At the rev-vdW-DF2 level, rhombohedral SnS₂ (stannic sulfide) (No. 166) shows a volume of 23 Å³/atom.